Simulation summary

When the oxidative attack of HO2⁻ on the Si–Si bond of the Si(OH)2F–SiH3 cluster model of Si in water (3 extra explicit H2O, [etchant] = 1 M, multistep oxidation pathway) is calculated with PBE0-D3(BJ)/SMD//B3LYP-D4 (remark: this method missed its lab check), the free energy of the pre-reaction complex with respect to the isolated reactants at 25 °C is -28.6 kJ/mol, the ΔG‡(TS1) vs. separated reactants (Si–O formation, 25 °C) is 3.7 kJ/mol, the free energy ΔG of the reaction intermediate referenced to infinitely separated reactants (adduct, 25 °C) is -26.0 kJ/mol, the Gibbs free energy of TS2 (Si–O formation, Si–Si and O–O cleavage, H transfer) relative to the separated reactants at 25 °C is -0.3 kJ/mol and the G_rel of the product complex (25 °C, reference: infinitely separated reactants) is -547.4 kJ/mol. We ran PBE0-D3(BJ)/SMD//B3LYP-D4 on the aqueous cleavage of the Al-N bond of [Al(OH)3-NH2]⁻ (a cluster model of AlN in an alkali) by water (neat H₂O, hydrolytic route, 3 added explicit H₂O) (remark: this method missed its lab check; includes the metal's uptake of water; the metal may hold too few waters) and found that its free energy of the pre-reaction complex with respect to the isolated reactants at 25 °C is -50.2 kJ/mol, its activation free energy ΔG‡ for breaking the Al-N bond at 25 °C (referenced to infinitely separated reactants) is -44.9 kJ/mol and its G_rel of the product complex (25 °C, reference: infinitely separated reactants) is -69.7 kJ/mol.